compound & space group & case & functional & remark & result \\
\hline
[Mn(C$_{2}$H$_{7}$O$_{7}$P$_{2}$)(H$_{2}$O)$_{4}$]⁺(aq) = [Mn(C$_{2}$H$_{6}$O$_{7}$P$_{2}$)(H$_{2}$O)$_{4}$](aq) + H⁺(aq) & - & ligand, in any protonation state: 1-hydroxyethane-1,1-diphosphonate & PBE0-D3(BJ)/SMD//B3LYP-D4 with no outer waters and a literature proton hydration energy & the same calculation in ωB97M-V/SMD missed its lab check; the method's mean absolute error on like measurements is 4.1 log units & acidity constant pK_a at 25 °C -0.5 \\
ordered Mg$_{0.5}$Zn$_{0.5}$O & Pmc2$_{1}$, No. 26 & zirconium dopant on a magnesium site, an ordered alloy, with the pure elements as reservoirs & r2SCAN with HSE06 band edges & an unsure finite-size correction; not checked against measurements & formation energy ΔE$_{f}$ with the Fermi level at the center of the bandgap -2.62 eV; stable charge state q at midgap E$_{F}$ 2 e \\
interstitial O near the interface of SiO2 on Si(110) & - & 5.7 Å into the amorphous SiO2 from interface 2, bonded to 1 H + 1 O at charge 0, bonded to 1 H + 1 Si at charge -2 & TASK & one site in one model; the defect moves or rebonds away from this site; not converged with the cell's size; the same calculation in HSE06 missed its lab check & spacing of the (q/q−1) and (q+1/q) charge transition levels, U_eff = ε(q/q−1) − ε(q+1/q), at q = -1 -1.12 eV \\
Sr,Nb co-doped antipolar orthorhombic Pbca HfO$_{2}$ with 6.25% Sr and 12.5% Nb on the cation sites & - & stress-free, one quasi-random Hf26Nb4Sr2O64 cell & LDA & not checked against measurements & E − E_Pca2_1 -16.7 meV per formula unit \\
amorphous gallium zinc oxide with an atomic Ga:Zn ratio of 1:5 & - & O atom (bonded to 1 Ga and 3 Zn; 3.01 Å from the defect) at an O vacancy holding one H (charge +1; as H on metal; the missing O was bonded to 1 Ga and 3 Zn; nearest metals Ga at 1.8 Å, Zn at 2.0 Å, Zn at 2.5 Å, Zn at 2.7 Å and Ga at 3.2 Å) & r²SCAN & such values missed their lab check; a learned potential made the glass & C_Q (e²qQ/h) of ¹⁷O 3.83 MHz; quadrupole asymmetry parameter η 0.22 \\
the reaction Mo((CH3)3CN)2Cl2(g) + 1/2 Si2H6(g) → Mo(s) + 2 CH3C(CH2)CH3(g) + SiCl2(g) + 5/2 H2(g) + N2(g) & - & - & rev-vdW-DF2 & this method missed its lab check, putting depositions too far uphill & electronic reaction energy ΔE$_{r}$ 2.69 eV; ΔG at 200 °C with each gas at 1 bar -1.24 eV; ΔG at 300 °C with each gas at 1 bar -1.94 eV; ΔG at 400 °C with each gas at 1 bar -2.65 eV \\
bare α-Al2O3(1-102) & - & ordered monolayer of the alcohol C10H5F17O (R-OH → RO* + H*, R = 1H,1H,2H,2H-perfluorodecyl, H* on a surface anion), 3.08 molecules per nm², 3 per cell & BEEF-vdW on rev-vdW-DF2 geometries & not checked against measurements & per-molecule reaction energy ΔE$_{r}$ (from the uncoated surface and gaseous reactant, ΔE$_{r}$ < 0 favorable) -2.31 eV \\
clean Ru(0001) surface & - & one impact of a neutral 25 eV Cl atom, incident along the normal, on a line that passes 0.77 Å from Ru at the top and 1.30 Å from Ru 2.0 Å below the top, slab at 0 K, depths below the host's highest atom, negative above it & r2SCAN molecular dynamics & one trajectory, not a mean & r(projectile–nearest atom) at t = 32.3 fs 1.78 Å; r(projectile–nearest atom) at t = 40.8 fs 2.03 Å; r(projectile–nearest atom) at t = 48.3 fs 2.42 Å; r(projectile–nearest atom) at t = 55.7 fs 2.77 Å; r(projectile–nearest atom) at t = 63.2 fs 2.95 Å; r(projectile–nearest atom) at t = 70.9 fs 3.21 Å \\
gaseous AsH(CF3) & - & name: hydrido(trifluoromethyl)arsenic & binary-encounter-Bethe (BEB) theory on G0W0 levels//ωB97X-D3(BJ) & not checked against measurements & ⟨σ$_{ion}$ v⟩ for Maxwellian electrons at kT_e = 2 eV 1.5e-16 m³/s; ⟨σ$_{ion}$ v⟩ for Maxwellian electrons at kT_e = 3 eV 1.3e-15 m³/s; ⟨σ$_{ion}$ v⟩ for Maxwellian electrons at kT_e = 5 eV 8.8e-15 m³/s; ⟨σ$_{ion}$ v⟩ for Maxwellian electrons at kT_e = 10 eV 5.1e-14 m³/s \\
second intermediate in the aqueous cleavage of the Zr-O bond of ZrF3-OSi(OH)3 (a cluster model of a silicate of Zr) by HCl & - & 3 further explicit waters, etchant at 1 mol/L, its parts already together, a path on which the metal first binds the new group; at this point: with the bond whole and a new group other than water on the metal & B3LYP-D4/C-PCM & - & Zr–O_LG distance (LG: leaving group) 2.267 Å; zirconium–chlorine distance in the new bond 2.526 Å; new bond–leaving group bond angle 84 deg \\
the aqueous cleavage of the Si-N bond of Si(NH2)2(OH)-N(SiH3)2 (a cluster model of silicon nitride) by HF with H3PO4 & - & 3 further explicit waters, etchant at 1 mol/L, its parts already together, associative path & ωB97M-V/C-PCM//B3LYP-D4 & this method missed its lab check; probably overstates the barrier, as another protonated group would leave first; ωB97M-V's Si-N barriers are far below those from measured etch rates & overall free-energy barrier ΔG‡ (25 °C, largest climb from the reactants or any earlier minimum) 58.4 kJ mol⁻¹; lg(k/s⁻¹) per bond from Eyring theory at 25 °C and c(preassociated etchant) = 1 mol/L 2.6 \\
the reactant complex of the gas-phase ligand exchange Ru(acac)2(CO)2 + AlH3 → RuH(acac)(CO)2 + AlH2(acac) & - & singlet; acac: acetylacetonate & ωB97M-V//ωB97X-D3(BJ) & not checked against measurements & relative enthalpy ΔH at 298 K (isolated reactants taken as zero) -103.6 kJ mol⁻¹ \\
hydroxylated monoclinic HfO2(-111), with 2.3 terminal OH and 2.3 bridging OH per nm² & - & band of the Hf-O stretch of O bonded to Hf and Si (mixed with the antisymmetric Hf-O stretch of O bonded to three Hf and Si; one mode per cell) at the reacting site after the step O-H* + SiCl4 → O-SiCl3* + HCl, 1.3 nm² cell & PBEsol & not checked against measurements; the product may have lower forms; rough, from few k-points & in-plane IR intensity per cell (x + y) 81 km/mol \\
diffusion of C along the fcc Cu Σ5 (210)[001] symmetric tilt GB & - & - & PBEsol & the same calculation in r2SCAN missed its lab check & energy of substitutional C above the most favourable C configuration there 0.34 eV; interstitial C energy relative to the most stable C site there 0.00 eV \\
hexagonal La$_{2}$O$_{3}$ & - & zirconium-aluminum pair ($\mathrm{Zr_{La}}$–$\mathrm{Al_{La}}$), in its lowest form at each charge & HSE06 & not checked against measurements & relaxation volume in charge state -1 with the Fermi level at the valence band maximum -5.2 Å3; relaxation volume for q = -1, E$_{F}$ at the CBM -6.0 Å3; linear strain dependence of the formation energy under in-plane biaxial tension on (001), defect charge -1, Fermi level pinned at the valence band edge 189 meV/%; lowest slope of formation energy vs. tensile strain among defect orientations, uniaxial stress along [100], charge -1, Fermi level at the valence band maximum -34 meV/%; max. dE_f/dε over orientations (uniaxial stress ∥ [100], tensile ε > 0, q = -1, E$_{F}$ = E$_{VBM}$) 65 meV/% \\
vitreous Y$_{2}$O$_{3}$ & - & reaction Y-O + HBr → Y-Br + H-O of one molecule with one Y-O bond, at one 2.2 Å bond picked as typical, with the attacked Y bonded to 6 O, and the leaving O to 4 Y at angles of 104°, 106° and 134° to the bond & r2SCAN+rVV10 & this method missed its lab check on reaction energies; a learned potential made the glass; other bonds change too; the search is unsure in glasses with a metal; the molecule falls apart with no barrier; the attacked bond doesn't fully break & change in Gibbs free energy on reaction at 1 bar per gaseous species and 25 °C 0.66 eV; change in Gibbs free energy on reaction at 1 bar per gaseous species and 400 °C 1.26 eV; change in Gibbs free energy on reaction at 1 bar per gaseous species and 900 °C 2.05 eV \\
Si$_{3}$N$_{4}$ (amorphous, with F and NH, rearranged) & - & one impact of a neutral 35 eV Ar atom, incident along the normal, on a line that passes 1.77 Å from H 0.7 Å above the top and 1.30 Å from N at the top, slab at 0 K, at the moment of the greatest force on the projectile & r²SCAN & not checked against measurements; one trajectory, not a mean; a learned potential made the glass & system potential energy measured from that of the unperturbed target and the free projectile 15.92 eV \\
the aqueous cleavage of the Si-O bond of SiF3-OSn(OH)3 (a cluster model of a silicate of Sn) by H3PO4 & - & 3 further explicit waters, etchant at 1 mol/L, an alternative to the lowest path found, associative path & ωB97M-V/C-PCM//B3LYP-D4 & this method missed its lab check; the metal has fewer neighbors than in many solids, so may react far more easily than its film; the metal may hold too few waters; forms with a further bridge, which can be much lower, were left out & overall free-energy barrier ΔG‡ (25 °C, largest climb from the reactants or any earlier minimum) 63.5 kJ mol⁻¹ \\
the gas-phase ligand exchange PtCl2(CO)2 + In(CH3)3 → Pt(CH3)Cl(CO)2 + In(CH3)2Cl & - & - & ωB97X-D3(BJ) & - & new Pt–C bond length in the first product 2.07 Å; BO_Mayer(Pt–C) of the new bond in product 1 0.87; q_Pt (Hirshfeld, product 1) 0.30 e; new In–Cl bond length in the second product 2.36 Å; Mayer bond index for the In-Cl bond formed in the second product 0.92; Hirshfeld charge at the In center of the second product 0.62 e \\
the reaction [CH3][N]1[Si]2[N]([CH3])[C]12[CH3]* → cyclo[C(CH3)N(CH3)SiN(CH3)]* on Ni/Si-terminated NiSi(010) (axes b < a < c) & - & - & rev-vdW-DF2 & further bonds break past the saddle & TS Si···C distance (bond cleavage) 2.57 Å; magnitude of the TS imaginary frequency with the slab atoms held fixed 84 cm⁻¹; net QTAIM charge on the adsorbate in the transition state 0.28 e; ZPVE correction to the forward barrier height -0.02 eV \\
additional magnesium atom in the amorphous Na$_{2}$Si$_{2}$O$_{5}$ matrix & - & charge +2, mean over cells' lowest sites & r²SCAN & this method missed its lab check; a learned potential made the glass & nearest-neighbor distance of Mg 1.90 Å \\
diamond-cubic Ge & Fd-3m & interstitial P, charge -1, no free-carrier scattering, 1e20 defects/cm³ & HSE06 (partly with r2SCAN force constants) + T-matrix and Boltzmann transport & the same calculation in r2SCAN missed its lab check on dopants that give free carriers; rough, as its electronic state depends on the k-points; rough, as an atom is too loosely held to be harmonic & ⟨τ$_{ph}$-def⁻¹⟩ at 0.5 THz (IFC perturbation only) 0.045 ns⁻¹; ⟨τ$_{ph}$-def⁻¹⟩ at 1 THz (IFC perturbation only) 0.90 ns⁻¹; ⟨τ$_{ph}$-def⁻¹⟩ at 1.5 THz (IFC perturbation only) 19 ns⁻¹; ⟨τ$_{ph}$-def⁻¹⟩ at 2 THz (IFC perturbation only) 100 ns⁻¹; ⟨τ$_{ph}$-def⁻¹⟩ at 3 THz (IFC perturbation only) 70 ns⁻¹; ⟨τ$_{ph}$-def⁻¹⟩ at 4 THz (IFC perturbation only) 34 ns⁻¹ \\
Sc(acac)3 adsorbed on Al/Sc-terminated Al3Sc(111) precovered with 3.4 C2H5 per nm² & - & 2.03 nm² cell, acac: acetylacetonate & RPBE//rev-vdW-DF2 & the same calculation in rev-vdW-DF2 missed its lab check on clean surfaces; the layer rearranges into a higher form than its reference, and a lower one may exist & ΔE$_{ads}$ (negative for stable adsorption) 3.49 eV; shift in adsorption energy vs. the clean surface (positive if weaker) 2.78 eV \\
a free-standing (-111) film of 6 cation layers cut from monoclinic (P21/c) Hf0.5Zr0.5O2 & - & Hf and Zr in alternate planes, 2×1 cell, bare, doped with 2 Y for Hf and 1 O vacancy per 88 Å² cell, dopants in the middle layers & one-shot HSE06 on r2SCAN+rVV10 orbitals and geometries & not checked against measurements & solution energy relative to bixbyite Y$_{2}$O$_{3}$ and monoclinic HfO$_{2}$ 0.714 eV per Y \\